Computed values

The etch step *TiCl2 + HF(g) → *TiCl2-F + H (on 1 O), where F is shared with Ti (HF splitting its H-F bond) on rutile TiO2(110) after chlorination to a terminal Cl density of 2.6/nm² and a bridging Cl density of 2.6/nm² (site with four Ti–O bonds (1.83, 1.84, 1.96, 2.01 Å) and two Ti–Cl bonds (2.47, 2.50 Å) on one Ti in the starting structure, 1.15 nm² per cell) was studied in r2SCAN+rVV10 (remark: includes the strain of a crowded layer; sensitive to the slab's thickness), where its zero-point energy correction to the pre-reaction adsorption energy equals 0.06 eV. The reaction Si-H* + MnCp2 → Si-Mn(C5H5)* + CpH (ligand exchange on a hydrogen-ended surface) on 2×1-reconstructed Si(100) with each dimer atom terminated by one H (slab model with a 1.18 nm² lateral cell) was studied in r2SCAN+rVV10, where its ΔZPE_ads before reaction equals 0.07 eV and its zero-point correction to ΔE_rxn, from the separated reactants to the separated products equals 0.07 eV. The ligand transfer O* + Hacnac → O-H* + acnac* (acnac = 4-iminopent-2-en-2-olate), which hands acnac to a top Ga atom (originally bonded to 3 O) on Ga2O3(010) (β phase, bare surface) (periodic surface cell, 1.37 nm² in area) was studied in r2SCAN+rVV10 (remark: the surface is metastable, as it has a lower form), where its zero-point energy correction to the pre-reaction adsorption energy equals 0.05 eV and its zero-point correction to ΔEr, infinitely separated reactants to product equals 0.02 eV. The etch step (*Ge)(*GeH)GeF2 + H2O(g) → (*GeH)GeF2(OH) + *GeH (H2O breaking the Ge-Ge back bond; once the site has reacted with 1 HF) on Ge(110), with one H on each top Ge atom (1.36 nm² cell) was studied in r2SCAN+rVV10, where its ZPE correction to E_ads (before reaction) equals 0.06 eV and its zero-point term in the energy of reaction, referenced to the separated reactants equals -0.01 eV. The etch step Cl(g) → Cl (on its neighbour Si), with none of the surface's bonds parted (the first reaction of Cl• near the Si-Si back bond of (*Ge)(*GeCl)(*Si)SiCl) on Si0.5Ge0.5(100)-(2×1), with one Cl on each dimer atom (1.22 nm² cell) was studied in r2SCAN+rVV10 (remark: one random arrangement of the alloy; without the halogen atom's spin-orbit coupling), where its zero-point energy correction to the pre-reaction adsorption energy equals 0.01 eV. The etch step (*NH)Si(CH3)3 + HCl(g) → *NH2 + SiCl(CH3)3(g) (HCl breaking the last Si-N back bond) on α-cristobalite SiO2(101) at a single-silanol coverage of 4.9 groups/nm² (simulation box with 1.63 nm² in-plane area) was studied in r2SCAN+rVV10 (remark: a proton is already shared or passed in the adsorbed state), where its ZPE correction to E_ads (before reaction) equals 0.18 eV.